Computed values

Formula & Symmetry & Case & Method & Cell volume per atom [Å³/atom] \\
\hline
Ga3Al5PAs7 & R3m, rhombohedral & at 1.5 GPa & GFN1-xTB (tight binding) & 21.9 \\